Simulation summary

With r²SCAN, we obtain for O at the Σ11 (113)[1-10] symmetric tilt grain boundary in fcc Ag (one solute atom per 0.70 nm²) (remark: only its sign was checked against measurements) a Rice-Wang change in the work of separation per solute atom (negative if embrittling) (solute at its most stable site on either fracture surface) of -0.41 eV and a change in the work of separation per area (solute at its most stable site on either fracture surface) of -0.09 J/m².
With RPBE, we obtain for Ru substituting for Si at the (114)[1-10] symmetric tilt grain boundary in C11b MoSi2 (one solute atom per 0.81 nm²) (remark: not checked against measurements; the fracture surfaces are metastable) a Rice-Wang change in the work of separation per solute atom (negative if embrittling) (solute left where the cleavage finds it) of 1.79 eV.
With GGA-PBEsol, we obtain for interstitial B at the coincidence interface of Si-terminated NiSi2(111) with O-terminated α-quartz SiO2(0001) (one solute atom per 0.88 nm², matched at 7:4 surface cells, rotated by 19.1°, SiO2 strained by 2.4% and 2.4%) (remark: the same calculation in r2SCAN missed its lab check; an idealized interface, with no sites tried inside the SiO2; the partner has distorted; may depend strongly on the coverage; the conductor would break within itself first; the bare oxygen-rich face may have a lower form) a Rice-Wang change in the work of separation per solute atom (negative if embrittling) (solute on the NiSi2 fracture surface) of -0.42 eV.
With GGA-PBEsol, we obtain for Nb at the Ru/TiN coincidence phase boundary, (0001) plane of Ru against the Ti-terminated (111) plane of TiN (one solute atom per 1.01 nm², matched at 16:13 surface cells, rotated by 13.9°, TiN strained by 0.3% and 0.3%) (remark: the same calculation in r2SCAN missed its lab check; an idealized interface, with no sites tried inside the TiN; the conductor would break within itself first) a Rice-Wang change in the work of separation per solute atom (negative if embrittling) (solute on the Ru fracture surface) of -0.41 eV.
With RPBE, we obtain for S at the Σ5 (210)[001] symmetric tilt grain boundary in bcc W (one solute atom per 0.90 nm²) (remark: only its sign in r2SCAN was checked against measurements) a Rice-Wang change in the work of separation per solute atom (negative if embrittling) (solute left where the cleavage finds it) of -2.37 eV.
With r²SCAN, we obtain for Co substituting for Ti at the coincidence interface of C54 TiSi2(001) with Si-terminated 3C-SiC(111) (one solute atom per 0.59 nm², matched at 3:7 surface cells, rotated by 10.7°, SiC strained by 1.6% and 1%, with a the shortest axis and c the longest) (remark: this method missed its lab check; an idealized interface, with no sites tried inside the SiC) a Rice-Wang change in the work of separation per solute atom (negative if embrittling) (solute on the TiSi2 fracture surface) of -0.17 eV and a change in the work of separation per area (solute on the TiSi2 fracture surface) of -0.05 J/m².
With r2SCAN+rVV10, we obtain for Ti at the coincidence interface of Cu(111) with two sheets of graphene (one solute atom per 0.66 nm², matched at 12:13 surface cells, rotated by 16.1°, graphene strained by -1.5% and -1.5%) (remark: the same calculation in r2SCAN missed its lab check; an idealized interface, with no sites tried inside the graphene) a Rice-Wang change in the work of separation per solute atom (negative if embrittling) (solute on the graphene fracture surface) of 3.53 eV and a change in the work of separation per area (solute on the graphene fracture surface) of 0.86 J/m².
Calculations on H segregant at the coincidence interface between Mo(110) and β-Si<sub>3</sub>N<sub>4</sub>(0001) (one solute atom per 1.05 nm², matched at 15:2 surface cells, rotated by 19.5°, Si3N4 strained by 3.6% and 1.5%) with r²SCAN (remark: this method missed its lab check; an idealized interface, with no sites tried inside the Si3N4; the fracture surfaces are metastable; the parted face has a broken bond, near which the guest sits; includes a transfer of charge that parted faces wouldn't have) yield a Rice-Wang change in the work of separation per solute atom (negative if embrittling) (solute on the Si3N4 fracture surface) of -1.24 eV and a change in the work of separation per area (solute on the Si3N4 fracture surface) of -0.19 J/m².
With RPBE, we obtain for Zn at the Mo/TiN coincidence phase boundary, (110) plane of Mo against the Ti-terminated (111) plane of TiN (one solute atom per 0.98 nm², matched at 14:13 surface cells, rotated by 0.8°, TiN strained by 0.2% and -2.7%) (remark: the same calculation in r2SCAN missed its lab check; an idealized interface, with no sites tried inside the TiN) a Rice-Wang change in the work of separation per solute atom (negative if embrittling) (solute on the TiN fracture surface) of -0.62 eV.
Calculations on As segregated at the Σ5 (310)[001] symmetric tilt grain boundary in bcc Mo (one solute atom per 0.78 nm²) with GGA-PBEsol (remark: only its sign in r2SCAN was checked against measurements) yield a Rice-Wang change in the work of separation per solute atom (negative if embrittling) (solute left where the cleavage finds it) of -1.90 eV.
With GGA-PBEsol, we obtain for P_Sc at the CSL interface between Al<sub>3</sub>Sc(111) and 3C-SiC(111) with Si termination of the 3C-SiC (one solute atom per 1.16 nm², matched at 4:13 surface cells, rotated by 13.9°, SiC strained by 4.1% and 4.1%) (remark: the same calculation in r2SCAN missed its lab check; an idealized interface, with no sites tried inside the SiC; the conductor would break within itself first) a Rice-Wang change in the work of separation per solute atom (negative if embrittling) (solute on the Al3Sc fracture surface) of 0.92 eV.
Calculations on interstitial Cu at the Σ5 (310)[001] symmetric tilt grain boundary in rock-salt TiN (one solute atom per 0.57 nm²) with r²SCAN (remark: not checked against measurements) yield a Rice-Wang change in the work of separation per solute atom (negative if embrittling) (solute at its most stable site on either fracture surface) of -0.88 eV, a change in the work of separation per area (solute at its most stable site on either fracture surface) of -0.25 J/m² and a free-surface segregation energy from an interstitial site in bulk TiN (negative if bound) (solute at its most stable site on either fracture surface) of -6.54 eV.
Calculations on Mn replacing Sc at the coincidence interface between Al<sub>3</sub>Sc(111) and Ti(0001) (one solute atom per 0.87 nm², matched at 1:4 surface cells, rotated by 0°, Ti strained by -1.6% and -1.6%) with r²SCAN (remark: this method missed its lab check; an idealized interface, with no sites tried inside the Ti; the conductor would break within itself first) yield a Rice-Wang change in the work of separation per solute atom (negative if embrittling) (solute on the Ti fracture surface) of 2.10 eV and a change in the work of separation per area (solute on the Ti fracture surface) of 0.39 J/m².
Calculations on titanium impurity at the CSL Σ9 (221)[1-10] symmetric tilt boundary in fcc iridium (one solute atom per 0.89 nm²) with GGA-PBEsol (remark: only its sign in r2SCAN was checked against measurements) yield a Rice-Wang change in the work of separation per solute atom (negative if embrittling) (solute at its most stable site on either fracture surface) of -0.32 eV.
Calculations on silicon impurity at the CSL Σ9 (114)[1-10] symmetric tilt boundary in fcc copper (one solute atom per 1.08 nm²) with GGA-PBEsol (remark: only its sign in r2SCAN was checked against measurements) yield a Rice-Wang change in the work of separation per solute atom (negative if embrittling) (solute at its most stable site on either fracture surface) of -0.18 eV.
With r²SCAN, we obtain for Al-site Co at the commensurate NiAl(110)/TaN(0001) heterointerface, with TaN in the WC structure type and Ta-terminated (one solute atom per 1.51 nm², matched at 13:20 surface cells, rotated by 16.1°, TaN strained by 1.5% and -0.6%) (remark: this method missed its lab check; an idealized interface, with no sites tried inside the TaN; the host has moments that may be an artifact; its electronic state is unsure; the conductor would break within itself first) a Rice-Wang change in the work of separation per solute atom (negative if embrittling) (solute on the TaN fracture surface) of 1.95 eV and a change in the work of separation per area (solute on the TaN fracture surface) of 0.21 J/m².
With RPBE, we obtain for F in the Σ7 (0001) twist grain boundary of HCP Ru (one solute atom per 1.33 nm²) (remark: only its sign in r2SCAN was checked against measurements) a Rice-Wang change in the work of separation per solute atom (negative if embrittling) (solute at its most stable site on either fracture surface) of -3.45 eV.
Calculations on tin impurity at the CSL Σ9 (221)[1-10] symmetric tilt boundary in fcc rhodium (one solute atom per 0.87 nm²) with r²SCAN (remark: only its sign was checked against measurements; the host has moments that may be an artifact) yield a Rice-Wang change in the work of separation per solute atom (negative if embrittling) (solute left where the cleavage finds it) of -0.95 eV and a change in the work of separation per area (solute left where the cleavage finds it) of -0.18 J/m².
With RPBE, we obtain for Zr at the Σ3 symmetric tilt boundary with (112) boundary plane and [1-10] tilt axis in fcc Al (one solute atom per 0.78 nm²) (remark: only its sign in r2SCAN was checked against measurements; may depend on the cell's size) a Rice-Wang change in the work of separation per solute atom (negative if embrittling) (solute at its most stable site on either fracture surface) of 0.69 eV.
With r²SCAN, we obtain for interstitial O at the coincidence interface of Al-terminated θ-CuAl2(001) with N-terminated WC-type TaN(0001) (one solute atom per 1.08 nm², matched at 3:15 surface cells, rotated by 15°, TaN strained by 0.1% and -3.7%) (remark: this method missed its lab check; an idealized interface, with no sites tried inside the TaN; the fracture surfaces are metastable; the host has moments that may be an artifact; the conductor would break within itself first) a Rice-Wang change in the work of separation per solute atom (negative if embrittling) (solute on the CuAl2 fracture surface) of 0.11 eV and a change in the work of separation per area (solute on the CuAl2 fracture surface) of 0.02 J/m².
With GGA-PBEsol, we obtain for substitutional C_Si at the coincidence-site interface of C54-structure TiSi<sub>2</sub>(001) with TiN(111) terminated by N (one solute atom per 1.38 nm², matched at 7:19 surface cells, rotated by 4.2°, TiN strained by -3.1% and -3.6%, with a the shortest axis and c the longest) (remark: the same calculation in r2SCAN missed its lab check; an idealized interface, with no sites tried inside the TiN; the conductor would break within itself first; the fracture surfaces are metastable) a Rice-Wang change in the work of separation per solute atom (negative if embrittling) (solute on the TiSi2 fracture surface) of -0.87 eV.
Calculations on Ta on a grain-boundary Al site in L12 Al<sub>3</sub>Sc (Σ11 symmetric tilt, plane (113), axis [1-10]) (one solute atom per 1.11 nm²) with GGA-PBEsol (remark: not checked against measurements) yield a Rice-Wang change in the work of separation per solute atom (negative if embrittling) (solute at its most stable site on either fracture surface) of 0.25 eV.
Calculations on Zn at the coincidence-site interface joining W(001) to TiN(001) (one solute atom per 0.80 nm², matched at 8:9 surface cells, rotated by 45°, TiN strained by -0.2% and -0.2%) with GGA-PBEsol (remark: the same calculation in r2SCAN missed its lab check; an idealized interface, with no sites tried inside the TiN) yield a Rice-Wang change in the work of separation per solute atom (negative if embrittling) (solute on the TiN fracture surface) of 2.09 eV.
With RPBE+D4, we obtain for titanium at the coherent interface between copper (111) and bilayer hexagonal BN (one solute atom per 0.66 nm², matched at 1:1 surface cells, rotated by 0°, BN strained by 0.7% and 0.7%) (remark: the same calculation in r2SCAN missed its lab check; an idealized interface, with no sites tried inside the BN; its dispersion energy is unsure; its electronic state is unsure) a Rice-Wang change in the work of separation per solute atom (negative if embrittling) (solute on the Cu fracture surface) of 0.07 eV.
With GGA-PBEsol, we obtain for Ti substituting for Cu at the coincidence interface of Al-terminated θ-CuAl2(001) with Ti(0001) (one solute atom per 1.08 nm², matched at 3:15 surface cells, rotated by 15°, Ti strained by 0.1% and -3.6%) (remark: the same calculation in r2SCAN missed its lab check; an idealized interface, with no sites tried inside the Ti; the partner has distorted; the interface was relaxed in a higher electronic state; may depend strongly on the coverage; the conductor would break within itself first; the fracture surfaces are metastable) a Rice-Wang change in the work of separation per solute atom (negative if embrittling) (solute on the CuAl2 fracture surface) of 0.91 eV.
With GGA-PBEsol, we obtain for interstitial F at the coincidence interface of tetragonal MoSi2(110) with Ru(0001) (one solute atom per 1.24 nm², matched at 7:19 surface cells, rotated by 4.2°, Ru strained by 1.6% and 1.3%) (remark: the same calculation in r2SCAN missed its lab check; an idealized interface, with no sites tried inside the Ru; the conductor would break within itself first) a Rice-Wang change in the work of separation per solute atom (negative if embrittling) (solute on the MoSi2 fracture surface) of -4.03 eV.
Calculations on Al at the coincidence interface of Mo(110) with two sheets of graphene (one solute atom per 1.12 nm², matched at 16:22 surface cells, rotated by 6.2°, graphene strained by -0.1% and -2.6%) with RPBE+D4 (remark: the same calculation in r2SCAN missed its lab check; an idealized interface, with no sites tried inside the graphene; its dispersion energy is unsure; its electronic state is unsure) yield a Rice-Wang change in the work of separation per solute atom (negative if embrittling) (solute on the graphene fracture surface) of 4.11 eV.
With r²SCAN, we obtain for platinum at the coincidence-lattice interface of copper (111) with the tantalum-terminated (0001) face of WC-type TaN (one solute atom per 0.66 nm², matched at 4:3 surface cells, rotated by 30°, TaN strained by -0.6% and -0.6%) (remark: this method missed its lab check; an idealized interface, with no sites tried inside the TaN; the host has moments that may be an artifact; the conductor would break within itself first) a Rice-Wang change in the work of separation per solute atom (negative if embrittling) (solute on the Cu fracture surface) of 0.23 eV and a change in the work of separation per area (solute on the Cu fracture surface) of 0.06 J/m².
Calculations on Zr segregated to the coincidence interface between Cu(111) and Al-terminated wurtzite AlN(0001) (one solute atom per 0.72 nm², matched at 13:9 surface cells, rotated by 13.9°, AlN strained by -2.2% and -2.2%) with r²SCAN (remark: this method missed its lab check; an idealized interface, with no sites tried inside the AlN; the conductor would break within itself first; includes a transfer of charge that parted faces wouldn't have) yield a Rice-Wang change in the work of separation per solute atom (negative if embrittling) (solute on the AlN fracture surface) of 1.50 eV and a change in the work of separation per area (solute on the AlN fracture surface) of 0.33 J/m².
With RPBE+D4, we obtain for Al replacing Si at the bilayer graphene/C54 TiSi<sub>2</sub>(001) coincidence interface (one solute atom per 0.59 nm², matched at 1:4 surface cells, rotated by 0.1°, graphene strained by -2.8% and -3.4%, with a the shortest axis and c the longest) (remark: the same calculation in r2SCAN missed its lab check; an idealized interface, with no sites tried inside the graphene; the fracture surfaces are metastable) a Rice-Wang change in the work of separation per solute atom (negative if embrittling) (solute on the TiSi2 fracture surface) of 0.09 eV.
Calculations on Mn replacing Ni at the Σ5 (210) symmetric tilt boundary about [001] in fluorite-structured NiSi<sub>2</sub> (one solute atom per 1.30 nm²) with RPBE (remark: not checked against measurements; the cut leaves faces that lie above the crystal's plain ones) yield a Rice-Wang change in the work of separation per solute atom (negative if embrittling) (solute at its most stable site on either fracture surface) of 0.75 eV.
Calculations on Sb at the coincidence interface of Mo(110) with Ru(0001) (one solute atom per 1.05 nm², matched at 15:16 surface cells, rotated by 24.7°, Ru strained by 3% and 0.9%) with RPBE (remark: the same calculation in r2SCAN missed its lab check; an idealized interface, with no sites tried inside the Ru) yield a Rice-Wang change in the work of separation per solute atom (negative if embrittling) (solute on the Ru fracture surface) of -2.02 eV.